{"compound": "VNiGe(001)", "space_group": "#11", "system": "slab thickness = 20.1 Å", "method": "LDA", "work function φ [eV]": 4.28}
{"compound": "Ni2GaGe2(010)", "space_group": "#59", "system": "slab thickness = 8.2 Å", "method": "HSE06", "remark": "doubtful: it includes the strain energy of another functional's geometry", "surface formation energy [J/m²]": 0.88}
{"compound": "CaV2O5", "space_group": "P21/m", "system": "Ir substituting for Ca, 1 in 4", "method": "OFR2", "remark": "doubtful: it includes the strain energy of another functional's geometry", "substitution energy E_sub [eV]": 7.99}
{"compound": "ordered Mg0.5Zn0.5Sn2O3", "system": "Zn_Sn⁰ center (site 2 of 4) in a sheet, supercell size: 36 atoms", "method": "r²SCAN+D3(BJ)", "remark": "doubtful", "electron affinity [eV]": 2.65}
{"compound": "Mn3N2", "space_group": "I4/mmm", "system": "Be substituting for Mn (5-fold site), 1 in 24", "method": "PET-OMat-S (machine-learned potential)", "substitution energy E_sub [eV]": -0.13}
{"compound": "TaNbMoMn(110)", "space_group": "#99", "system": "slab thickness = 6.6 Å", "method": "r²SCAN", "remark": "doubtful: the cells may be in different spin or electronic states, so their differences needn't come from the stated change", "average nearest-neighbour interatomic distance [Å]": 2.703, "slab thickness d between the centres of the outermost atoms [Å]": 4.615, "shortest interatomic contact [Å]": 2.690}
{"compound": "Sr3Ga3Al2", "space_group": "#11", "method": "BEEF-vdW", "electronic DOS in a window of about ±0.4 eV centered on the Fermi energy [states/eV per atom]": 0.384}
{"compound": "Pd2NiTe4(001)", "space_group": "#12", "system": "slab thickness = 11.6 Å", "method": "HSE06", "remark": "doubtful: it includes the strain energy of another functional's geometry", "surface formation energy [J/m²]": 0.65}
{"compound": "InGa3Al2As6", "space_group": "#6", "system": "In_Ga⁰ center (site 1 of 3), relative to the pure elements, supercell of 48 atoms", "method": "optB88-vdW", "remark": "doubtful: it includes the strain energy of another functional's geometry", "ΔEf [eV]": 0.40}
{"compound": "ordered W0.6Mo0.4SSe", "space_group": "#8", "system": "S_Se⁰ center (site 2 of 5), supercell size: 30 atoms", "method": "r²SCAN+D3(BJ)", "average outward breathing displacement of the defect's nearest neighbours [Å]": -0.008, "max. displacement of host atoms [Å]": 0.045}
{"compound": "Hf3NbN4", "space_group": "#166", "method": "PET-OMat-S (machine-learned potential)", "elastic constant C44 [GPa]": 178.2, "polycrystalline Poisson's ratio ν (Hill average)": 0.283, "vL (polycrystal) [km s⁻¹]": 5.942, "aggregate shear-wave velocity VS [km s⁻¹]": 3.268, "elastic-constant Debye temperature TD [K]": 480.5}
{"compound": "PrTeCl", "space_group": "#129", "method": "SCAN+rVV10", "largest local magnetic moment (spin contribution) [μ_B]": 1.957}